DFT results

Within r2SCAN, near-interface N_O with added F in a-SiO2/a-InGaZnO4 (model 2) (within non-crystalline InGaZnO4, 3.5 Å from interface no. 1) (remark: one site in one model; its depth differs with its charge; not checked against measurements) is found to have a binding energy (positive if bound) relative to interstitial F 7.0 Å into the amorphous InGaZnO4 (Fermi level at the CBM of amorphous InGaZnO4) of 0.23 eV.